| Formula | Symmetry | Case | Functional | Remark | Electron effective mass m* [mₑ] |
|---|---|---|---|---|---|
| CsKCa2Sb2 | P4mm | - | HSEsol | - | 0.24 |
| TaCuLi2Te4 | P-42m, no. 111 | - | DFT (PBEsol) | doubtful | 0.83 |
| Tl2SnF2BrCl3 | C2 | - | r²SCAN+rVV10 | - | 0.75 |
| Sn2BaO3 | C2/c, no. 15 | - | r²SCAN+D3(BJ) | doubtful | 0.58 |
| CsK2Br3 | Immm | - | DFT (PBEsol) | - | 0.37 |
| Ca3SrS2Cl4 | Pm, no. 6 | - | HSE06+D3(BJ) | - | 0.69 |
| Mo3W2S6Se4 | Cm, no. 8 | - | rev-vdW-DF2 | doubtful | 0.63 |
| In2TaNbO8 | C2 | - | DFT (PBEsol) | - | 1.93 |
| Sn2MgO3 | Pmmn, no. 59 | free-standing 2D crystal, number of layers: 2 | r²SCAN+D3(BJ) | - | 0.48 |
| YAP (AlYO3) | - | - | HLE16 | - | 2.15 |
| Sc4RbCs3S8 | R3m, no. 160 | - | r²SCAN+rVV10 | - | 0.63 |
| SnNbTaO6 | Cm, no. 8 | - | DFT (r2SCAN) | - | 1.02 |